First-principles data

crystal, space group, method, ρ [g/cm3], decomposition energy (negative if stable) [meV atom⁻¹], crystal binding energy relative to isolated atoms [eV atom⁻¹], DOS at EF [per eV per atom]
YMg2Pd5, I4/mmm, r2SCAN, 8.45, 24, 4.28, 0.28